DFT results

[r2SCAN+rVV10] KNa5Si4B12 (P3m1, No. 156): formation enthalpy = -0.10 eV/atom
[r2SCAN meta-GGA] MgHf(BO3)2 (R-3): formation enthalpy = -3.07 eV/atom
[r2SCAN meta-GGA] Pd2Se (I4/mmm): formation enthalpy = -0.02 eV/atom
[r2SCAN meta-GGA] SrTiO3 (strontium titanate) (Ima2, No. 46): formation enthalpy = -3.45 eV/atom [experiment: SrTiO3 (cubic, Pm-3m): formation enthalpy = -1670.7 kJ/mol (298 K)]
[r2SCAN meta-GGA] NiZn2 (P-3, No. 147): formation enthalpy = -0.15 eV/atom
[r2SCAN meta-GGA] Ca2BiVO6 (Cmc21): formation enthalpy = -2.70 eV/atom
[DFT (PBEsol)] LaB2C (R-3m, No. 166): formation enthalpy = -0.45 eV/atom
[r2SCAN+rVV10] LaAlN2 (P4/nmm): formation enthalpy = -1.56 eV/atom
[r2SCAN+rVV10] Pb2Se3 (R-3m): formation enthalpy = -0.35 eV/atom
[r2SCAN meta-GGA] Co5Ga4Ge (P212121, No. 19): formation enthalpy = -0.12 eV/atom
[r2SCAN meta-GGA] Pd4Ge3As9 (R3, No. 146): formation enthalpy = -0.23 eV/atom
[r2SCAN+U] Co7RhAs16O48 (C2/m, No. 12): formation enthalpy = -1.41 eV/atom
[r2SCAN meta-GGA] BaNbF6 (R-3, No. 148): formation enthalpy = -3.66 eV/atom
[r2SCAN meta-GGA] RhGe2 (Cmce): formation enthalpy = -0.31 eV/atom
[r2SCAN+rVV10] SrGeOSe2 (P212121): formation enthalpy = -1.66 eV/atom
[r2SCAN+U] Ba2CdCrO6 (Fm-3m, No. 225): formation enthalpy = -2.21 eV/atom